Compound	Space group	Case	Functional	Result
In2Ga5As2Sb5	Cm	biaxially strained by -0.5% in the (100) plane	DFT-PBEsol	first-shell Ga bond distance (max.) 2.658 Å; perpendicular strain ε⊥ along the (100) normal 0.336 %
Ni3Zn3GaSb	Amm2	biaxially strained by -1.2% in the (001) plane	DFT-PBEsol	first-shell Ga bond distance (max.) 2.959 Å; perpendicular strain ε⊥ along the (001) normal 1.862 %
InGa2Al2As5	Cm	biaxially strained by +1% in the (001) plane	DFT-r2SCAN	first-shell Ga bond distance (max.) 2.487 Å; perpendicular strain ε⊥ along the (001) normal -0.755 %
Ga2AlP3	Cmc21	biaxially strained by +1.6% in the (100) plane	DFT-PBEsol	first-shell Ga bond distance (max.) 2.394 Å; perpendicular strain ε⊥ along the (100) normal -0.883 %
Ga2SiO5	Pnma	-	DFT-PBE	first-shell Ga bond distance (max.) 2.090 Å
InGa2Al2Sb5	Cm	+2.4% biaxial strain in the (010) plane	DFT-PBE	first-shell Ga bond distance (max.) 2.763 Å; perpendicular strain ε⊥ along the (010) normal -1.213 %
In3GaP4	Amm2	biaxially strained by -1.5% in the (001) plane	DFT-PBEsol	first-shell Ga bond distance (max.) 2.418 Å; perpendicular strain ε⊥ along the (001) normal 1.579 %
YGaAl4N6	Cm	biaxially strained by +3% in the (100) plane	DFT-PBEsol	first-shell Ga bond distance (max.) 2.036 Å; perpendicular strain ε⊥ along the (100) normal -2.820 %
In3GaPSb2As	Pmm2	-	DFT-PBEsol	first-shell Ga bond distance (max.) 2.620 Å
In2Ga3N5	C2	uniaxial strain ε = -1% along [010]	DFT-PBEsol	first-shell Ga bond distance (max.) 1.968 Å
Ga2Al3Sb5	Imm2	biaxially strained by -2.25% in the (100) plane	DFT-r2SCAN	first-shell Ga bond distance (max.) 2.651 Å; perpendicular strain ε⊥ along the (100) normal 1.425 %
Ga3ScO6	Cm	biaxially strained by -3.6% in the (001) plane	DFT-PBEsol	first-shell Ga bond distance (max.) 2.045 Å; perpendicular strain ε⊥ along the (001) normal 2.729 %